Q: What does DFT (r2SCAN) give for FeCo$_5$ (Cmmm, orthorhombic)?
A: The bulk modulus is 204 GPa.

Task: estimate the DFT (r2SCAN) result for LiIr$_4$Al$_3$ (I4/mmm, tetragonal).
Answer: bulk modulus 227 GPa